Calculated properties

When the (100) surface of Ag3GeTe4 (Pm-3m) is calculated with r²SCAN+rVV10, the surface formation energy is 0.44 J/m2.